## Co₆HfZr₂Si₆ [I4/mmm], substitutional Ni impurity at the Co site (site 2 of 2), Ni doping level: 16.7%
r2SCAN results
density of states N(E) averaged over approximately EF ± 0.4 eV: 0.463 states/eV per atom
spin polarization near EF: 0.03 %
net spin magnetization integrated over the cell: 1.397 μB
maximum spin magnetic moment on a single atom: 0.976 μB

## Mn₂Pd₆Ag [C2/m], (001) surface plane, 7.8 Å thick film
HSE06 results
remark: not the ground state
computed electronic band gap: 0.00 eV

## Ir2YO6 [P-31m]
HISS results
remark: doubtful: this method may have relaxed the cell to another structure than the given one
computed electronic band gap: 0.00 eV

## AgNCO [P2₁/m], substitutional Se impurity at the N site, substituted fraction x = 1/12
r2SCAN+rVV10 results
substitution energy: 2.96 eV

## SrCa₃Cd₄P₆ [Cm]
HSE06 results
density ρ: 4.361 g/cc
avg. NN distance rNN: 2.647 Å
lattice constant a: 15.78 Å
b: 4.292 Å
unit-cell parameter c: 11.83 Å
lattice parameter β (conventional cell): 126.7 °

## AlGaGe₂Se₂ [P2/m]
rVV10 results
ΔHf: -0.43 eV atom⁻¹

## SbScO3 [R3m]
PBEsol results
volume per atom: 14.5 Å³/atom

## Ti6AlSn [P-3m1]
PET-OMAD-S (machine-learned potential) results
volume per atom: 16.7 Å³/atom

## M'-LuTaO₄ [P2/c], substitutional Nb impurity at the Lu site, substituted fraction x = 1/4
r2SCAN results
net spin magnetization integrated over the cell: 2 μB
maximum spin magnetic moment on a single atom: 1.398 μB

## Cs₂RbFeF₆ [Fm3̄m], (110) surface plane, 9.7 Å thick film
HSE06 results
computed electronic band gap: 4.90 eV

## CrAl₃ [P6₃/mmc]
PBEsol results
lattice constant a: 5.413 Å
unit-cell parameter c: 4.537 Å
density ρ: 3.835 g/cc
avg. NN distance rNN: 2.673 Å
minimum interatomic distance: 2.662 Å

## rock-salt SnSe [Fm-3m]
r2SCAN results
lattice constant a: 6.019 Å
experimental value: a = 6.02 Å (halite, 298 K)

## PbSe [P63/mmc], (11-20) surface, 8.4 Å film
SCAN results
remark: doubtful: it includes the strain energy of another functional's geometry
γ_surf: 0.32 J/m²

## TaRhNi4 [F-43m], neutral Ni vacancy, 24-atom cell
LDA results
density of states N(E) averaged over approximately EF ± 0.4 eV: 1.257 states/eV per atom

## MAX-phase V₂GaC, substitutional Si impurity at the Ga site, substituted fraction x = 1/8
r2SCAN+SOC results
substitution energy: 0.02 eV

## Zr₆InC [R3̄], (112̄0) surface plane, 12.8 Å thick film
PBEsol results
density of states N(E) averaged over approximately EF ± 0.2 eV: 1.116 states/eV per atom